RPBE//rev-vdW-DF2 run on the reaction cyclo[C(O)CCH2CHCCCH2CH2]* → cyclo[C(O)CCHCHCCCH2CH2]* + H* on Ir(100) finished: ETS − EIS, with the adsorbed reactant as initial state = 0.72 eV